Simulation summary

formula, symmetry, case, functional, "phonon thermal conductivity κph in the direction where it is highest, from the Boltzmann equation with r2SCAN+U at 600 K [W m⁻¹ K⁻¹]", "κl,avg (600 K, isotopically pure, BTE, r²SCAN+U) [W m⁻¹ K⁻¹]", "four-phonon contribution to the total scattering rate of heat-carrying phonons at 600 K (BTE, r2SCAN+U) [%]", "Λ50 (r2SCAN+U phonon BTE, 600 K) [nm]", BTE-calculated LTC along the a axis at 600 K using r2SCAN+U [W m⁻¹ K⁻¹], "lattice thermal conductivity along the b axis at 600 K (BTE, r2SCAN+U) [W m⁻¹ K⁻¹]"
RaUO₄, Pbcm, temperature: 600, r²SCAN+U, 1.87, 1.62, 16.0, 3.1, 1.27, 1.69